Simulation summary

1. LaUO4 in I41/a: DFT (PBE) magnetic moment per atom 0.2 μ_B/atom
2. monoclinic Pt3Tl2Se2S2 in P2/m: r2SCAN+rVV10 magnetic moment per atom 0.0 μ_B/atom
3. tetragonal Mn2NaCsAs2 in P4/nmm: r2SCAN+rVV10 magnetic moment per atom 0.0 μ_B/atom
4. monoclinic WCl4 in C2: r2SCAN+U+rVV10 magnetic moment per atom 0.0 μ_B/atom
5. orthorhombic RaRb4As2 in Pnma: r2SCAN+rVV10 magnetic moment per atom 0.0 μ_B/atom
6. triclinic Re3Te4Cl in P-1: r2SCAN+rVV10 magnetic moment per atom 0.0 μ_B/atom
7. rhombohedral MnSr3AsF5 in R3m: r2SCAN+U magnetic moment per atom 0.0 μ_B/atom
8. tetragonal PtCo7 in P4/mmm: r2SCAN meta-GGA magnetic moment per atom 1.7 μ_B/atom
9. rhombohedral OsRbF6 in R-3: r2SCAN meta-GGA magnetic moment per atom 0.0 μ_B/atom
10. trigonal Bi2CaO6 in P-31m: DFT (PBE) magnetic moment per atom 0.0 μ_B/atom
11. Co3O(PO4)2(OH) in P1: r2SCAN+U magnetic moment per atom 0.0 μ_B/atom
12. tetragonal Al2Au2Sr in P4/nmm: r2SCAN meta-GGA magnetic moment per atom 0.0 μ_B/atom
13. tetragonal BeIrCe in P4/nmm: r2SCAN meta-GGA (remark: the magnetic order is undecided) magnetic moment per atom 0.0 μ_B/atom
14. tetragonal FeTaGe in P4/nmm: r2SCAN meta-GGA magnetic moment per atom 0.0 μ_B/atom
15. tetragonal Zn4TeS3 in I-42m: r2SCAN+rVV10 magnetic moment per atom 0.0 μ_B/atom
16. spinel Rh2CdO4: r2SCAN meta-GGA magnetic moment per atom 0.0 μ_B/atom